formula & symmetry & case & functional & remark & result \\
\hline
Ge1 O6 Sc1 Ta1 & P4$_{2}$nm, No. 102 & Hf on the Sc site, 1 in 4 & DFT-HSE06 & - & computed largest eigenvalue gap in the neighborhood of the Fermi level 3.677 eV; computed E$_{LUMO}$ − E$_{HOMO}$ 0.000 eV \\
Ag1 Au1 Ir2 Ti8 & I4/mmm, No. 139 & - & DFT-PBEsol & - & volume per atom 15.8 A^3/atom \\
Al1 As1 Ga4 P4 & I$\bar{4}$m2, No. 119 & neutral Al-on-P antisite (next to 2 Al and 2 Ga), 50-atom cell, from the pure elements & DFT-r2SCAN & - & E$_{form}$ 4.01 eV \\
AgNCO & P21/m & Cd substituting for Ag, 1 in 8 & HSE06+D3(BJ) & doubtful: it includes the strain energy of another functional's geometry & energy of substitution 0.75 eV \\